First-principles data

| formula | space group | functional | formation energy referenced to the C2 phases of Zn2Sn2P3Sb and Mg2Sn2P3Sb [meV atom⁻¹] |
|---|---|---|---|
| MgZnSn2P3Sb | P1 | r2SCAN0+SOC | 7.719 |